Crystal; System; Method; Remark; Result
clean, dimerized Si₀.₅Ge₀.₅(100) with p(2x2) dimer buckling; "surface Si atom (bonded to Si and 2 Ge, and to Cl of the adsorbate; 0.5 Å below the adsorbate-free surface's top heavy atom) beside reacted Si2Cl6 (split into Cl5Si2 (on Ge) and Cl (on Si)), coverage 0.82 per nm²"; r²SCAN+rVV10; "one random arrangement of the alloy; other products may be lower"; "bond length Si-Si 2.35 Å; shortest bond length Si-Ge 2.40 Å; longest bond length Si-Ge 2.45 Å; bond length Si-Cl (to the adsorbate) 2.08 Å"
(111)-oriented silicon with its outermost atoms capped 1:1 by CH₃; "surface Si atom (bonded to 3 Si, and to F of the adsorbate; 2.0 Å below the adsorbate-free surface's top heavy atom) beside reacted F2 (split into CH3F (with CH3 from the slab, with no bond to the surface) and F (on Si)), coverage 0.87 per nm²"; r²SCAN+rVV10; other products may be lower; "bond length Si-Si 2.35 Å; bond length Si-F (to the adsorbate) 1.64 Å"